Calculated properties

Crystal & Symmetry & System & Method & Remark & Kink formation energy E$_{k}$ [meV] & Average thermal kink spacing estimated at 25 °C for non-interacting kinks [nm] & Average thermal kink spacing estimated at 200 °C for non-interacting kinks [nm] & Average thermal kink spacing estimated at 400 °C for non-interacting kinks [nm] \\
\hline
Ir & No. 225 & kink in a close-packed, triangular-microfaceted step of type B bounding the (111) terrace, modeled as a stepped and kinked (17 19 9) surface, not reconstructed, inter-kink distance = 12.2 Å, terrace width = 7.8 Å & r²SCAN+rVV10 on rescaled PBEsol geometries & this method missed its lab check; not converged with the slab's thickness or the k-mesh & 357 & 150000 & 860 & 64 \\
Rh & No. 225 & kink in a step parallel to the [011] direction on the (100) facet, modeled as a stepped and kinked (29 -5 3) surface, not reconstructed, inter-kink distance = 10.7 Å, terrace width = 9.7 Å & RPBE on rescaled PBEsol geometries & the same calculation in r2SCAN+rVV10 missed its lab check; not converged with the slab's thickness or the k-mesh & 178 & 130 & 11 & 3.1 \\